First-principles data

Formula  Symmetry  Method  Elastic modulus c44 [GPa]  Elastic modulus c55 [GPa]  Elastic modulus c66 [GPa]  Elastic modulus c15 [GPa]  Elastic modulus c25 [GPa]  Elastic modulus c35 [GPa]
Sc2PtGe  P2_1/m, monoclinic  DFT-r2SCAN  74.6  47.7  82.0  21.8  1.9  -1.9